Formula & Symmetry & Method & Calculated band-gap energy (incl. SOC) [eV] \\
\hline
IrRh2O6 & Pnnm, #58 & HSE & 0.00 \\